{"formula": "α-cristobalite SiO2(101) surface with 4.9 single silanol groups/nm²", "case": "reaction O-Si(OEt)3* + N2H4 → O-Si(OEt)2(NHNH2)* + EtOH (co-reactant's ligand exchange; following O-H* + Si(OEt)4 → O-Si(OEt)3* + EtOH; the grafted Si is bonded to one O of the surface), 1.63 nm² cell", "xc": "HSE06-D3(BJ)//r2SCAN+rVV10 with a ωB97M-V cluster correction", "remark": "r2SCAN+rVV10 missed its lab check on barriers; a higher saddle may lie on the way", "activation barrier (from the adsorbed state) [eV]": 1.51, "transition-state energy (relative to the separated reactants) [eV]": 0.65, "reverse barrier (from the adsorbed products) [eV]": 0.67, "overall barrier (largest rise from any state to a later one, desorption included) [eV]": 1.51}